Ga₈AsN₇ in Fm-3m, no. 225
functional: DFT-HSE06
remark: doubtful: it includes the strain energy of another functional's geometry
mixing energy relative to GaN and GaAs in the Fm-3m structure: 310.6 meV atom⁻¹